Calculated properties

[r2SCAN] amorphous phase of InGaZnO4 (270 K/ps quench), In atom (bonded to 6 O; 2.80 Å from the defect) at interstitial H (charge -1; as H on metal; nearest metals Ga at 1.7 Å, Ga at 1.8 Å, Ga at 2.5 Å, In at 2.8 Å and Ga at 3.2 Å) (remark: such values missed their lab check, which had only other elements; a learned potential made the glass; usually not the lowest form at this charge; includes a lasting rearrangement of the glass): C_Q(¹¹⁵In) = 173 MHz, electric field gradient asymmetry parameter = 0.47